First-principles data

At the AM05 level, tin at the antimony position in trigonal Ca2 Ra1 Sb2 (space group P-3m1) (1 out of 12) (remark: doubtful: it includes the strain energy of another functional's geometry) shows a substitution energy of 1.97 eV.
According to TASK, monoclinic Ca2 Cd1 I6 (space group C2/m) has a calculated E_g of 3.85 eV.
At the DFT (r2SCAN) level, a neutral phosphorus antisite on the manganese site in tetragonal Fe1 Mn1 P2 Zr1 (space group I-4m2) (supercell of 25 atoms) shows a N(E) within ~0.4 eV of E_F of 0.502 states/eV per atom.
According to optB88-vdW, a (001) slab of monoclinic Fe3 Mn1 Ni2 (space group C2/m) (film thickness 5.2 Å) has a N(E) within ~0.2 eV of E_F of 0.916 states/eV per atom, an electron spin polarization in an energy window around E_F of -47.04 % and a maximum local spin moment of 3.573 μ_B.